Computed values

Calculations on the InScO₃(11-20) surface in R3m, rhombohedral (5.1 Å film) with r2SCAN yield a surface energy of 1.36 J/m2. With EAM (force field), we obtain for the (001) surface of Ta3Mo4 in I4/mmm (11.2 Å film) a surface energy of 2.34 J/m2. Calculations on the (010) surface of RhAsTe in P21/c (12.3 Å film) with MACE-MPA-0 (machine-learned potential) yield a surface energy of 0.79 J/m2. With PET-OMAD-S (machine-learned potential), we obtain for the RbPbTlBr₆(11-20) surface in P312, trigonal (3.8 Å film) a surface energy of 0.11 J/m2. Calculations on the Hf₄CoAg(110) surface in P4/mmm, tetragonal (8.9 Å film) with r2SCAN (remark: doubtful: it includes the strain energy of another functional's geometry) yield a surface energy of 2.04 J/m2. Calculations on the Y₂InP(11-20) surface in R-3m, rhombohedral (3.9 Å film) with r2SCAN yield a surface energy of 1.16 J/m2. With HSEsol, we obtain for the W₂Co₃Pt₄(100) surface in C2/m, monoclinic (12.1 Å film) (remark: doubtful: it includes the strain energy of another functional's geometry) a surface energy of 3.09 J/m2. Calculations on the (101) surface of ScHf4Rh5 in P4/mmm (12.6 Å film) with PET-MAD-S 1.6 (machine-learned potential) yield a surface energy of 2.33 J/m2. Calculations on the AgInSTe(010) surface in Cc, monoclinic (8.6 Å film) with HSE06 yield a surface energy of 0.31 J/m2. With r2SCAN+SOC, we obtain for the PtAu₃(110) surface in Pmmm, orthorhombic (9.3 Å film) a surface energy of 1.09 J/m2. Calculations on the RhZn₂Ga(0001) surface in P6₃/mmc, hexagonal (15.8 Å film) with r2SCAN yield a surface energy of 1.13 J/m2. Calculations on the TiV₂NiSi₂(11-20) surface in R-3m, rhombohedral (3.7 Å film) with SevenNet-l3i5 (machine-learned potential) yield a surface energy of 1.56 J/m2. Calculations on the In₂Ga₃As₂Sb₃(100) surface in Imm2, orthorhombic (6.5 Å film) with rev-vdW-DF2 (remark: doubtful: it includes the strain energy of another functional's geometry) yield a surface energy of 0.57 J/m2. Calculations on the (110) surface of CaNbRh2 in P4/mmm (4.4 Å film) with rev-vdW-DF2 (remark: doubtful: it includes the strain energy of another functional's geometry) yield a surface energy of 1.43 J/m2. With rigid-ion Morse (force field), we obtain for the (110) surface of rock-salt ZnO in Fm-3m (6.0 Å film) a surface energy of 1.92 J/m2. With MACE-MPA-0 (machine-learned potential), we obtain for the (100) surface of WCo3 in Pmmn (6.1 Å film) a surface energy of 2.65 J/m2. Calculations on the Sc₂ZrN₃(10-10) surface in P-3m1, trigonal (13.8 Å film) with r2SCAN yield a surface energy of 2.83 J/m2. With PET-MAD-S 1.6 (machine-learned potential), we obtain for the (001) surface of TiNb5Mo6 in Immm (13.5 Å film) a surface energy of 2.58 J/m2. With HSE06, we obtain for the Sr₂PtAl(11-20) surface in R3m, rhombohedral (6.5 Å film) (remark: doubtful: it includes the strain energy of another functional's geometry) a surface energy of 0.67 J/m2. Calculations on the Ti₂CrIr(110) surface in Fm-3m, cubic (4.3 Å film) with PBEsol yield a surface energy of 2.59 J/m2. With r2SCAN, we obtain for the Mg₃La₃PdIn₂(10-10) surface in P-62m, hexagonal (19.8 Å film) a surface energy of 1.03 J/m2. With LDA, we obtain for the Co₅Ge₃(10-11) surface in P6₃/mcm, hexagonal (3.7 Å film) (remark: doubtful: it includes the strain energy of another functional's geometry) a surface energy of 2.14 J/m2. With vdW-DF2, we obtain for the BaAgF₅(100) surface in P-1, triclinic (8.3 Å film) (remark: doubtful: it includes the strain energy of another functional's geometry) a surface energy of 0.48 J/m2. With rev-vdW-DF2, we obtain for the Ti₂NbSi₆(001) surface in C222, orthorhombic (13.1 Å film) (remark: doubtful: it includes the strain energy of another functional's geometry) a surface energy of 2.23 J/m2.